First-principles data

Ca2IrPdZn (Imm2, no. 44); PET-MAD-S 1.6 (machine-learned potential) (remark: without LO-TO splitting); top optical phonon: 226 cm⁻¹
SnGeTe3 (Ima2, no. 46); MACE-MPA-0 (machine-learned potential) (remark: doubtful: it relaxed to a cell whose proportions differ from the given one's by over 8%; without LO-TO splitting); top optical phonon: 172 cm⁻¹
LaCoPoO6 (P312, no. 149); DFT-r2SCAN (remark: without LO-TO splitting); top optical phonon: 657 cm⁻¹
Hf6C5O (C2/m, no. 12); SevenNet-0 (machine-learned potential) (remark: without LO-TO splitting); top optical phonon: 628 cm⁻¹
NiCu2Al (I-4m2); DFT-PBEsol (remark: without LO-TO splitting); top optical phonon: 315 cm⁻¹
MgTi4Rh5 (P4/mmm); PET-OMat-S (machine-learned potential) (remark: without LO-TO splitting); top optical phonon: 319 cm⁻¹
ZrNbGa (P4/nmm); SevenNet-l3i5 (machine-learned potential) (remark: without LO-TO splitting); top optical phonon: 221 cm⁻¹
Fe5WSi4 (P4/mmm); MACE-MPA-0 (machine-learned potential) (remark: without LO-TO splitting); top optical phonon: 361 cm⁻¹
ordered MnP0.5As0.5 (Pmn21, no. 31); DFT-PBEsol (remark: without LO-TO splitting); top optical phonon: 408 cm⁻¹
BaRh4Sn6 (I-42m, no. 121); PET-OMAD-S (machine-learned potential) (remark: without LO-TO splitting); top optical phonon: 235 cm⁻¹
Li3Tl2Br5 (C2/m); DFT-PBEsol (remark: without LO-TO splitting); top optical phonon: 344 cm⁻¹
Sc2In2GaN5 (C2/m, no. 12); SevenNet-l3i5 (machine-learned potential) (remark: without LO-TO splitting); top optical phonon: 559 cm⁻¹
CaMgAuIn (Cmc21, no. 36); PET-OMAD-S (machine-learned potential) (remark: without LO-TO splitting); top optical phonon: 236 cm⁻¹
VWMoRu (F-43m, no. 216); DFT-PBEsol (remark: without LO-TO splitting); top optical phonon: 237 cm⁻¹
Ti6CSb2 (Fm-3m); DFT-PBEsol (remark: without LO-TO splitting); top optical phonon: 596 cm⁻¹
BaNiGe2 (R-3m); MACE-MPA-0 (machine-learned potential) (remark: without LO-TO splitting); top optical phonon: 177 cm⁻¹
BaRhIrSn2 (I-4m2, no. 119); DFT-PBEsol (remark: without LO-TO splitting); top optical phonon: 217 cm⁻¹
BaNi2Ga2 (I4/mmm, no. 139); DFT-PBEsol (remark: without LO-TO splitting); top optical phonon: 197 cm⁻¹
Co3Pt2Al (P4/mmm, no. 123); DFT-PBEsol (remark: without LO-TO splitting); top optical phonon: 328 cm⁻¹
RuBiAs (P21/c, no. 14); DFT-PBEsol (remark: without LO-TO splitting); top optical phonon: 301 cm⁻¹
Sc2PtSn (P4/mmm); DFT-PBEsol (remark: without LO-TO splitting); top optical phonon: 245 cm⁻¹
PtAuAg2 (Pmm2); DFT-PBEsol (remark: without LO-TO splitting); top optical phonon: 181 cm⁻¹
La2YCu3O6 (C2/m, no. 12); DFT-PBEsol (remark: without LO-TO splitting); top optical phonon: 681 cm⁻¹
TlAsSe3 (P21, no. 4); PET-MAD-S 1.6 (machine-learned potential) (remark: without LO-TO splitting); top optical phonon: 288 cm⁻¹